When the (001) Ga2Ge2O7 surface (C2/c, #15) (13.9 Å thick layer) is calculated with PBE, the surface energy is 0.8 J/m2.
We ran r2SCAN on silicon substituting for indium (site 2 of 2) in Sc2In2Al3N7 (R3m, #160) (25% Si doping) and found that its mean distance from the doped site to its 6 nearest neighbours is 2.062 Å and its change in volume per atom is -0.052 %.
We ran MEAM (force field) on the (0001) ω-titanium surface (14.9 Å thick layer) and found that its surface energy is 1.9 J/m2. When Ti (phase not stated) is measured, the mean surface energy is 1.7 J/m² (high temperature, printed temperature unit doubtful).
We ran PBE+D4 on the (110) calcium sulphate surface (F-43m, #216) (12.0 Å thick layer) (remark: doubtful: it includes the strain energy of another functional's geometry) and found that its surface energy is 0.2 J/m2.
We ran PBE+D3(BJ) on a neutral vacant sulfur site in demicheleite-(Cl) (bismuth sulfide chloride) (supercell of 24 atoms) and found that its mean outward shift of the defect site's first shell of neighbours is -0.211 Å and its largest shift of a host atom is 0.492 Å.
When HfWN2 (P-6m2, #187) is calculated with PET-OMat-S (machine-learned potential), the bulk modulus is 306 GPa.
When BiGaTe3 (C2/m, #12) is calculated with MACE-MPA-0 (machine-learned potential), the energy of formation is -0.1 eV/atom.
When the (110) B2 AgCd surface (4.7 Å thick layer) is calculated with PBEsol (remark: doubtful), the density of states within about 0.2 eV of the Fermi level is 0.496 states/eV per atom.